Simulation summary

Calculations on a sheet of Ca2CdI6 in P-31m (2 layers) with HSE06+D3 yield an average nearest-neighbour interatomic distance of 3.051 Å, a vertical distance between the top and bottom atoms of 10.65 Å and a mean layer spacing of 7.161 Å. Calculations on the (11-20) surface of NbCrGaC in P63mc (4.5 Å film) with GGA-PBEsol yield an average nearest-neighbour interatomic distance of 2.105 Å, a slab thickness between the outermost nuclei of 3.056 Å and a minimum distance between any two atoms of 1.912 Å. Calculations on the (11-20) surface of rhombohedral BaAgZn2 in R-3m, No. 166 (9.0 Å thick) with r²SCAN yield an average nearest-neighbour interatomic distance of 2.784 Å, a slab thickness between the outermost nuclei of 7.546 Å and a minimum distance between any two atoms of 2.528 Å. Calculations on the (110) surface of Pt3Zn2 in P4/mmm (4.0 Å film) with r²SCAN yield an average nearest-neighbour interatomic distance of 2.649 Å, a slab thickness between the outermost nuclei of 2.335 Å and a minimum distance between any two atoms of 2.622 Å. Calculations on the (11-20) surface of trigonal Ce2O2S in P-3m1, No. 164 (7.8 Å thick) with GGA-PBEsol yield an average nearest-neighbour interatomic distance of 2.348 Å, a slab thickness between the outermost nuclei of 5.918 Å and a minimum distance between any two atoms of 2.195 Å. Calculations on the (101) surface of tetragonal Cs2SnBr4I2 in I4/mmm, No. 139 (12.8 Å thick) with HSE yield an average nearest-neighbour interatomic distance of 2.946 Å, a slab thickness between the outermost nuclei of 10.26 Å and a minimum distance between any two atoms of 2.625 Å. With r²SCAN, we obtain for the (001) surface of orthorhombic RbInPo in Cmcm, No. 63 (8.3 Å thick) an average nearest-neighbour interatomic distance of 3.293 Å, a slab thickness between the outermost nuclei of 5.779 Å and a minimum distance between any two atoms of 3.039 Å. With GGA-PBEsol, we obtain for a (101)-oriented slab of Sr2Ag (around 10 angstroms thick, outermost strontium swapped out for barium) an average nearest-neighbour interatomic distance of 3.155 Å, a vertical distance between the top and bottom atoms of 9.061 Å and a substituent–host NN distance in the slab of 3.393 Å. Calculations on the (101) surface of tetragonal BaScAs in P4/nmm, No. 129 (11.9 Å thick) with r²SCAN yield an average nearest-neighbour interatomic distance of 2.925 Å, a slab thickness between the outermost nuclei of 10.80 Å and a minimum distance between any two atoms of 2.648 Å. Calculations on the (11-20) surface of trigonal RaCa2As2 in P-3m1, No. 164 (7.3 Å thick) with HSE yield an average nearest-neighbour interatomic distance of 3.000 Å, a slab thickness between the outermost nuclei of 4.826 Å and a minimum distance between any two atoms of 2.864 Å. With GGA-PBEsol, we obtain for the (11-20) surface of Hf2TiVN4 in R-3m (6.2 Å film) an average nearest-neighbour interatomic distance of 2.026 Å, a slab thickness between the outermost nuclei of 4.546 Å and a minimum distance between any two atoms of 1.922 Å. Calculations on the (100) surface of orthorhombic Sr3Ga4 in Immm, No. 71 (6.4 Å thick) with r²SCAN yield an average nearest-neighbour interatomic distance of 2.818 Å, a slab thickness between the outermost nuclei of 4.263 Å and a minimum distance between any two atoms of 2.443 Å. With r²SCAN, we obtain for the (100) surface of Ga2SbS4 in I4/m (3.6 Å film) an average nearest-neighbour interatomic distance of 2.344 Å, a slab thickness between the outermost nuclei of 2.254 Å and a minimum distance between any two atoms of 2.265 Å. Calculations on the (001) surface of Ba2InO4 in I4/mmm (13.1 Å film) with r²SCAN yield an average nearest-neighbour interatomic distance of 2.288 Å, a slab thickness between the outermost nuclei of 10.92 Å and a minimum distance between any two atoms of 2.114 Å. With r²SCAN, we obtain for the (100) surface of tetragonal NiCu2Al in I-4m2, No. 119 (3.6 Å thick) an average nearest-neighbour interatomic distance of 2.402 Å, a slab thickness between the outermost nuclei of 2.129 Å and a minimum distance between any two atoms of 2.397 Å. Calculations on the (11-20) surface of trigonal Zr4Sb2AsP in P-3m1, No. 164 (7.7 Å thick) with GGA-PBEsol yield an average nearest-neighbour interatomic distance of 2.629 Å, a slab thickness between the outermost nuclei of 6.269 Å and a minimum distance between any two atoms of 2.482 Å.